DFT results

r2SCAN on HSE06 geometries gives Ba on Hf's site next to W on Hf's site in monoclinic HfO2 in P21/c (charge -1, spin 1/2, about C1 symmetry, nucleus: Ba with 8 O at 2.36 to 3.36 Å, part of the defect, 3.69 Å from the atom with the most spin) (remark: the isotropic part lacks core polarization) an isotropic ¹³⁷Ba hyperfine coupling a of -3.12 MHz and an anisotropic ¹³⁷Ba hyperfine parameter b (A∥ = a + 2b) of -0.89 MHz.

HSE06 ΔSCF on r2SCAN geometries gives a substitutional silver impurity at the zirconium site in monoclinic ZrO2 (charge -3, atom: O with 2 Zr at 1.95 to 2.05 Å and 1 Ag at 2.26 Å, 2.3 Å from the defect) (remark: such values missed their lab check) an O 1s BE shift referenced to the same crystallographic site in the pristine host of -1.16 eV and an O 1s core-level binding energy shift relative to the average over O sites in the perfect crystal of -1.41 eV.